Task: estimate the DFT (PBEsol) result for orthorhombic magnesium aluminate (space group Imma).
Answer: calculated minimum direct band gap 4.651 eV

Task: estimate the optB88-vdW result for Li2Nb2Se3S (space group P3m1) (+3% uniaxial strain along [11-20], other dimensions held).
Answer: calculated electronic band gap 0.61 eV

Task: estimate the MACE-MPA-0 (machine-learned potential) result for orthorhombic Ba₂Bi₃ (space group Immm) (+2% isotropic strain within the (001) plane).
Answer: elastic strain energy 7.551 meV atom⁻¹ and half-trace of the in-plane stress tensor (compression negative) 1.481 GPa

Task: estimate the DFT (PBEsol) result for Ag2CdSnS2Se2 (space group Fmm2) (remark: doubtful: two programs disagree under PBEsol).
Answer: directionally averaged lattice thermal conductivity κL at room temperature 0.995 W/(m K) and orientation-averaged phonon thermal conductivity at room temperature for isotopically pure material 0.999 W/(m K)